First-principles data

- Ba2 O1 S1 [P4/nmm]: rev-vdW-DF2 magnetic moment per atom 0.00 μB per atom
- Ba(BF4)2 [I4/m]: r2SCAN, of the electrons alone, at long wavelengths optical anisotropy Δn 0.002, index of refraction 1.306
- Be1 Sc1 Si1 [P4/nmm]: isotropic Eliashberg theory in PBEsol isotropic Migdal–Eliashberg critical temperature 0.5 K
- zinc rhodium oxide spinel, temperature: 300: Boltzmann equation in r2SCAN average κL (r2SCAN, 300 K) 52.6 W m⁻¹ K⁻¹, lattice contribution to the thermal conductivity along the least conducting axis at 300 K, calculated by solving the BTE with the r²SCAN functional 52.60 W m⁻¹ K⁻¹, max/min LTC anisotropy at 300 K (DFT-r2SCAN + BTE) 1.00, average relative linewidth ⟨Γ/ω⟩ at 300 K from the r2SCAN phonon Boltzmann equation 0.3 %, Wigner coherence term as a fraction of the total lattice thermal conductivity at 300 K (r2SCAN, Boltzmann transport) 1 %
- C2 Ti1 V1 [R-3m]: r²SCAN highest Γ-point phonon frequency without LO–TO splitting 753 cm^-1, wavenumber of the softest optical phonon 153 cm^-1, RMS phonon frequency 448 cm^-1
- BaInGeH [P3m1]: r2SCAN+rVV10 ΔEf -0.59 eV/atom
- Tl2Sn2Po3 [R-3m]: vdW-DF-cx theoretical density 8.82 g/cm3, energy relative to competing phases 42 meV/atom, N(EF) 0.01 per eV per atom
- Cu2 Ga2 S1 Te3 [Pc]: r2SCAN+rVV10 theoretical density 5.76 g/cm3, energy relative to competing phases 32 meV/atom, atomization energy per atom 3.50 eV/atom
- Ga2 In1 Se3 [C2/c]: r2SCAN+rVV10 theoretical density 5.19 g/cm3, energy relative to competing phases 9 meV/atom, atomization energy per atom 3.46 eV/atom
- S1 Se1 Sn2 [Pmc21]: a calculation of effective masses (r2SCAN on HSE06's structure, without spin-orbit coupling) avg. mh* 0.48 m0, m*_DOS,e 0.49 m0, lightest principal electron mass 0.22 m0, effective electron mass mn* in the direction of largest mass 0.55 m0, energy of the next band above the CBM at the same k-point, relative to the CBM 0.88 eV, density of states effective mass of holes mdh 0.56 m0
- Lu1 P2 Rb3 [Ibam]: HSE calculated direct band gap 1.46 eV
- F1 Nb1 O3 Sn1 [Cc]: HSE calculated direct band gap 2.89 eV
- Bi1 Cu1 Yb1 [P63mc]: r²SCAN room-temperature resistivity 32.0 μΩ·cm
- CaThSbAs [R3m]: HSE magnetic moment per atom 0.00 μB per atom
- Ni1 P4 Si5 [I-4]: r²SCAN calculated VBM–CBM gap 0.33 eV
- LuCo2Ge2 [I4/mmm]: r²SCAN V/N 15.0 Å^3/atom